Crystal & Space group & Theory & Formation enthalpy [eV/atom] \\
\hline
RuCo2CuAl4 intermetallic & R-3m & rSCAN & -0.47 \\
Zr2Ru3Ni intermetallic & R-3m & r2SCAN+rVV10 & -0.39 \\
Mo5Ru & P4/mmm & PBEsol & 0.11 \\
Pt5Ag3 intermetallic & Amm2 & r2SCAN & -0.04 \\